Calculated properties

(101) surface of α-cristobalite SiO2 with 4.9 Q³ silanols/nm², band of the antisymmetric deformation of CH3 bonded to C (mixed with the scissor of CH2 bonded to C and N; 13 modes per cell) at the reacting site after the step O-H* + Hf(NEt2)4 → O-Hf(NEt2)3* + HNEt2, 1.6 nm² cell by GGA-PBEsol (remark: such values missed their lab check in r2SCAN+rVV10; the product may have lower forms) -> intensity-weighted harmonic frequency ΣI_iω_i/ΣI_i 1413 cm-1
bare Mo(110), band of the Al-O stretch of O bonded to Al, C and two Mo (mixed with the rock of CH3 bonded to C; skeletal bend at Mo bonded to Al, 10 Mo and O; the lower in wavenumber of 2 such; one mode per cell) at the reacting site after the step AlMe2(OiPr) → AlMe(OiPr)* + Me*, 1.1 nm² cell by r²SCAN+rVV10 (remark: such values missed their lab check in r2SCAN+rVV10; the product may have lower forms) -> wave number (harmonic) 434 cm-1, ν̃_harm with H replaced by ²H 396 cm-1
cubic Y2O3 in Ia-3, vacancy of O next to interstitial H, charge -1, C1 symmetry, local vibrational mode: the 2nd highest of 3 by r²SCAN -> wave number within the harmonic approximation 1123 cm-1, harmonic vibrational frequency of the deuterated defect (H → D) 807 cm-1
hydroxylated m-HfO2(-111) with 2.3 terminal and 2.3 bridging OH groups per nm², band of the rock of CH3 bonded to C (mixed with the twist of CH2 bonded to Al and C; the higher in wavenumber of 2 such; one mode per cell) at the reacting site after the step O-H* + AlEt3 → O-AlEt2* + C2H6, 1.3 nm² cell by GGA-PBEsol (remark: such values missed their lab check in r2SCAN+rVV10; the product may have lower forms) -> wave number (harmonic) 1144 cm-1
clean Si(001)-2×1, band of the bend of SiH bonded to three Si (2 modes per cell) at the reacting site after the step SnH4(g) → SnH3* + H* (at neighbouring atoms of two dimers in one row (bare Si and bare Ge)), 2.4 nm² cell by rev-vdW-DF2 (remark: the product may have lower forms) -> intensity-weighted harmonic frequency ΣI_iω_i/ΣI_i 582 cm-1
hexagonal lanthanum oxide, Ge_La–Al_La complex, charge -1, C1 but nearly Cs symmetry, local vibrational mode: the highest of 4, mainly a stretch of O-Al by PBEsol at r²SCAN's lattice (remark: its lab check passed, but had no case like this) -> wave number within the harmonic approximation 689 cm-1
AlN(10-10) with 1 ML OH atop surface Al and 1 ML H atop surface N (one per site), band of the O-H stretch of weakly hydrogen-bonded OH bonded to Al (4 modes per cell) at the reacting site before the step O-H* + MoO2Cl2 → O-MoO2Cl* + HCl, 0.9 nm² cell by GGA-PBEsol -> intensity-weighted harmonic frequency ΣI_iω_i/ΣI_i 3617 cm-1
amorphous Si3N4 with 4.3 NH2 and 4.3 NH per nm², band of the antisymmetric N-H stretch of NH2 bonded to Si (the lower in wavenumber of 2 such; one mode per cell) at the reacting site before the step N-H* + HfCl4 → N-HfCl3* + HCl, 1.2 nm² cell by GGA-PBEsol (remark: such values missed their lab check in r2SCAN+rVV10; one small patch, and a learned potential made the glass) -> wave number (harmonic) 3478 cm-1
hydroxyl-terminated α-Al2O3(0001) (15.3 μ-OH/nm²), band of the bend of OH bonded to two Al (the highest in wavenumber of 3 such; one mode per cell) at the reacting site after the step O-H* + SiPh(OMe)3 → O-SiPh(OMe)2* + MeOH, 1.4 nm² cell by rev-vdW-DF2 (remark: such values missed their lab check in r2SCAN+rVV10; the product may have lower forms) -> wave number (harmonic) 987 cm-1
zinc-blende indium phosphide, V_P–C_P complex, charge 0, C1 symmetry, local vibrational mode: the highest of 3, mainly a stretch of In-C by r²SCAN -> wave number within the harmonic approximation 565 cm-1, harmonic vibrational frequency (64-site supercell, single k-point) 575 cm-1, harmonic wavenumber ν̃ with the defect's carbon-12 atom replaced by carbon-13 544 cm-1
ZB gallium arsenide, V_As–Be_Ga complex, charge +2, C3v symmetry, local vibrational mode: the 2nd highest of 2 by r²SCAN -> wave number within the harmonic approximation 315 cm-1, harmonic vibrational frequency (64-site supercell, single k-point) 316 cm-1
zinc-blende AlAs in F-43m, C on As's site next to Te on As's site, charge 0, Cs symmetry, local vibrational mode: the 2nd highest of 13 found about its light atoms by PBEsol at r²SCAN's lattice (remark: further local modes may be missing) -> harmonic vibrational frequency (64-site supercell, single k-point) 618 cm-1
4H-silicon carbide, V_C–Al_Si complex, 4H polytype, charge -2, Cs symmetry, local vibrational mode: the highest of 3, mostly of atoms other than the defect's Al, in a phonon gap by r²SCAN (remark: its lab check passed, but had no case like this) -> wave number within the harmonic approximation 696 cm-1
p(2×2)-O on Ru(0001) at a quarter monolayer in hcp hollows, band of the rock of CH3 bonded to Si (mixed with the antisymmetric Si-C stretch of CH3 bonded to Si; the 2nd highest in wavenumber of 3 such; 2 modes per cell) at the reacting site after the step SiMe3(NMe2) → SiMe3* + NMe2*, 1.0 nm² cell by rev-vdW-DF2 (remark: such values missed their lab check in r2SCAN+rVV10; the product may have lower forms) -> intensity-weighted harmonic frequency ΣI_iω_i/ΣI_i 742 cm-1
wurtzite GaN in P63mc, Al on Ga's site next to interstitial Be, charge +2, Cs symmetry, local vibrational mode: the 10th highest of 10 found about its light atoms, in a phonon gap by r²SCAN (remark: its lab check passed, but had no case like this; further local modes may be missing) -> wave number within the harmonic approximation 351 cm-1
diamond-cubic germanium, F_i–V_Ge complex, at the measured lattice, charge -1, C1 but nearly Cs symmetry, local vibrational mode: the only one, mainly a stretch of Ge-F by HSE06 (remark: the ground state's spin is unsure; another spin is lower in r2SCAN) -> harmonic vibrational frequency (64-site supercell, single k-point) 562 cm-1